Simulation summary

formula & symmetry & theory & remark & magnetization M [μB per atom] \\
\hline
In$_3$Te$_2$Se$_2$ & R-3m & GGA-PBEsol & - & 0.00 \\
La$_4$Mg & I4/mmm & r2SCAN+rVV10 & - & 0.12 \\
Ti$_4$SnO$_{10}$ & P-1 & r2SCAN+rVV10 & - & 0.00 \\
Y2RhSi2 & C2/m & r2SCAN+rVV10 & - & 0.12 \\
Pm$_2$SeO$_6$ & P2$_1$/c & r²SCAN & 4f moments left out & 0.00 \\
Cu$_3$Te$_2$ & P2$_1$/m & r²SCAN & - & 0.00 \\
Ag2GeS3 & Cmc21 & HSE & - & 0.00 \\
Y$_3$ThO$_6$ & P2$_1$/m & r²SCAN & - & 0.00 \\
ThPb & I41/amd & r²SCAN & - & 0.00 \\
Rb2NbF6 & P-3m1 & r²SCAN & - & 0.00 \\
La$_2$TiO$_5$ & Cmcm & HSE & - & 0.00 \\
InPaO$_4$ & I4$_1$/amd & r2SCAN+rVV10 & - & 0.00 \\